First-principles data

## ZnCd7Se5Te3 (P3m1), neutral Te vacancy (VTe) (site 3 of 3), 48-atom cell, from the pure elements
DFT-PBEsol results
formation energy: 2.1 eV

## Al2Ga3In3As8 (R3m), neutral As vacancy (VAs) (site 4 of 8), 64-atom cell, from the pure elements
DFT-HSE06 results
remark: doubtful: it includes the strain energy of another functional's geometry
formation energy: 2.5 eV

## AlAg2 (P-62m), neutral Al-on-Ag antisite defect (AlAg) (12-fold site), 27-atom cell, Al-rich
PET-OMAD-S (machine-learned potential) results
formation energy: 0.2 eV

## ZnMg2Sb2 (P3m1), neutral Zn vacancy (VZn), 45-atom cell, from the pure elements
DFT-r2SCAN results
formation energy: 0.9 eV

## Zn3Au4Sc (P4/mmm), neutral Zn vacancy (VZn) (site 2 of 3), 32-atom cell, from the pure elements
DFT-HSE06 results
remark: doubtful: it includes the strain energy of another functional's geometry
formation energy: 1.1 eV

## PdGeS (Pca21), neutral Ge vacancy, 24-atom cell, from the pure elements
DFT-HSE06 results
remark: doubtful: it includes the strain energy of another functional's geometry
formation energy: 3.4 eV

## MoW2NbS8 (Pmm2), neutral S-on-W antisite defect (SW) (site 1 of 2), 24-atom cell, from the pure elements
MACE-MPA-0 (machine-learned potential) results
remark: doubtful: it includes the strain energy of another functional's geometry
formation energy: 4.9 eV

## ordered CdS0.5Se0.5 (R3m), neutral Cd vacancy (VCd) (site 2 of 8), 48-atom cell, from the pure elements
r²SCAN+D3(BJ)-ATM results
remark: doubtful: it includes the strain energy of another functional's geometry
formation energy: 4.4 eV

## VTiO4 (Pmc2_1), neutral vanadium vacancy (Vac_V), 24-atom cell, from the pure elements
DFT-HSE06 results
remark: doubtful: it includes the strain energy of another functional's geometry
formation energy: 8.7 eV

## HfV6Ga6 (Immm), neutral Hf-on-V antisite (site 2 of 2), 26-atom cell, from the pure elements
DFT-r2SCAN results
formation energy: 0.9 eV

## SnK2SeTe (P-1), neutral Sn-on-Se antisite defect (SnSe), 30-atom cell, from the pure elements
DFT-HSE06 results
remark: doubtful: it includes the strain energy of another functional's geometry
formation energy: 3.6 eV

## Al7AuLa2 (P4mm), neutral Au vacancy (VAu), 40-atom cell, from the pure elements
AM05 results
remark: doubtful: it includes the strain energy of another functional's geometry
formation energy: 2.4 eV

## Ga2Ni2LaMg (P-3m1), neutral Ga vacancy (VGa), 24-atom cell, from the pure elements
DFT-r2SCAN results
formation energy: 2.4 eV

## La4PdAg3 (Pmm2), neutral La interstitial, 32-atom cell, from the pure elements
optB88-vdW results
remark: doubtful: it includes the strain energy of another functional's geometry
formation energy: 2.2 eV

## Sn4AgPt2 (R-3m), neutral Ag-on-Pt antisite defect (AgPt), 28-atom cell, from the pure elements
DFT-HSE06 results
remark: doubtful: it includes the strain energy of another functional's geometry
formation energy: 2.2 eV

## AlGa2InAs4 (Pm), neutral As vacancy (VAs) (next to 2 Al, 1 Ga and 1 In), 32-atom cell, from the pure elements
revTPSS results
remark: doubtful: it includes the strain energy of another functional's geometry
formation energy: 2.8 eV

## ZnNb3 (Pm-3n), neutral Zn-on-Nb antisite defect (ZnNb), 32-atom cell, Nb-rich
r²SCAN+SOC results
remark: doubtful: it includes the strain energy of another functional's geometry
formation energy: 0.1 eV

## HfSn2GeO8 (P-4m2), neutral O vacancy (next to 1 Hf and 2 Sn), 24-atom cell, from the pure elements
DFT-HSE06 results
formation energy: 4.3 eV

## Pt3PdTe8 (C2/m), neutral Te vacancy (site 2 of 3), 36-atom cell, from the pure elements
PET-OMAD-S (machine-learned potential) results
remark: doubtful: it relaxed to a cell whose proportions differ from the given one's by over 8%
formation energy: 1.9 eV

## Ga4InRhY (P4/mmm), neutral Y vacancy (VY), 28-atom cell, from the pure elements
r²SCAN+SOC results
formation energy: 2.9 eV

## InCuPdTi (F-43m), neutral Ti-on-Cu antisite defect (TiCu), 32-atom cell, from the pure elements
DFT-r2SCAN results
formation energy: 0.2 eV

## NbTeBr3 (P2/c), neutral Nb vacancy (VNb), 40-atom cell, from the pure elements
r²SCAN+D3(BJ)-ATM results
remark: doubtful: it includes the strain energy of another functional's geometry
formation energy: 3.9 eV

## PdTa (P4/mmm), neutral Ta vacancy (VTa), 32-atom cell, Ta-rich
DFT-HSE06 results
remark: doubtful: it includes the strain energy of another functional's geometry
formation energy: 2.3 eV

## CuPd2Mg (P4/mmm), neutral B in an interstitial position (B_i), 32-atom cell, from the pure elements
DFT-PBEsol results
formation energy: -0.2 eV